Simulation summary

| Compound | System | Theory | Remark | Result |
|---|---|---|---|---|
| vacuum-separated Hf0.5Zr0.5O2 (-111) slab containing 5 cation layers and constructed from the monoclinic structure (space group P21/c) | Hf and Zr in alternate planes, with 1 HCl taken up on each face per 44 Å² cell | r2SCAN+rVV10 | not checked against measurements | percentage change from bulk in the separation of cation layers 1 and 2 (labelled from the surface inwards, mean of upper and lower faces) -0.6 %; percentage change from bulk in the separation of cation layers 2 and 3 (labelled from the surface inwards, mean of upper and lower faces) 0.1 % |
| slab model of the antipolar orthorhombic Pbca ZrO2 (201) surface (free-standing, 8 cation layers) | indexed on a 10.1 × 5.3 × 5.1 Å cell, bare | r2SCAN+rVV10 | this method missed its lab check | percentage change from bulk in the separation of cation layers 1 and 2 (labelled from the surface inwards, mean of upper and lower faces) -4.8 %; percentage change from bulk in the separation of cation layers 2 and 3 (labelled from the surface inwards, mean of upper and lower faces) -0.6 %; percentage change from bulk in the separation of cation layers 3 and 4 (labelled from the surface inwards, mean of upper and lower faces) 0.2 %; percentage change from bulk in the separation of cation layers 4 and 5 (labelled from the surface inwards, mean of upper and lower faces) -1.3 % |
| a free-standing (001) film of 6 cation layers cut from monoclinic (P21/c) HfO2 | with 1 HCl taken up on each face per 26 Å² cell | r2SCAN+rVV10 | not checked against measurements | percentage change from bulk in the separation of cation layers 1 and 2 (labelled from the surface inwards, mean of upper and lower faces) -1.6 %; percentage change from bulk in the separation of cation layers 2 and 3 (labelled from the surface inwards, mean of upper and lower faces) -0.3 %; percentage change from bulk in the separation of cation layers 3 and 4 (labelled from the surface inwards, mean of upper and lower faces) -0.4 % |
| anatase TiO2 (001) (bulk I41/amd, free-standing slab, 6 cation layers) | 2×2 cell, with 3 HCl taken up on each face per 57 Å² cell | r2SCAN+rVV10 | not checked against measurements; sensitive to the arrangement of H | Δd_1,2/d_bulk (cation layers counted from the higher-vacuum-level face) -0.6 %; Δd_2,3/d_bulk (cation layers counted from the higher-vacuum-level face) 0.0 %; Δd_3,4/d_bulk (cation layers counted from the higher-vacuum-level face) 0.0 %; Δd_4,5/d_bulk (cation layers counted from the higher-vacuum-level face) -0.1 %; Δd_5,6/d_bulk (cation layers counted from the higher-vacuum-level face) -0.9 % |
| a free-standing (10-10) film of 6 cation layers cut from α (corundum, R-3c) Ga2O3 | indexed on a 5.0 × 5.0 × 13.4 Å cell, bare | r2SCAN+rVV10 | this method missed its lab check | percentage change from bulk in the separation of cation layers 1 and 2 (labelled from the surface inwards, mean of upper and lower faces) -32.2 %; percentage change from bulk in the separation of cation layers 2 and 3 (labelled from the surface inwards, mean of upper and lower faces) 21.2 %; percentage change from bulk in the separation of cation layers 3 and 4 (labelled from the surface inwards, mean of upper and lower faces) -14.5 % |